Calculated properties

At the DFT-r2SCAN level, CoIr2Ga4 (R-3m, rhombohedral) shows an unscreened free-carrier plasma energy ħω_p of 5.37 eV, a minimum Drude plasma frequency over polarization directions of 3.89 eV, a lowest bulk plasmon energy of 19.49 eV, a quasi-static Q_LSPR (−ε1/ε2) at 633 nm of 0.37, a total solar absorptance of an opaque surface of 37 % and a luminous transmittance of a 10 nm thick film of 31 %.
At the DFT-r2SCAN level, Ti3Rh (Immm) shows a G of 69.4 GPa, a modulus of elasticity of 181 GPa, a Poisson's ratio of 0.30, a mass density of 6.56 g/cm3, an inverse volume compressibility of 152 GPa and a universal anisotropic index of 0.06.